Computed values

Formula & Symmetry & Case & Functional & Conduction band minimum below the vacuum level [eV] \\
\hline
I-Cu2WS4 & I-42m & sheet, 1 layer & r2SCAN+rVV10 & 4.09 \\
ScAlN2 & - & film, in (11-20) orientation,, thickness ≈ 9 Å, indexed as {110} in the underlying cubic cell, B substituted for the outermost Al & r2SCAN & 2.67 \\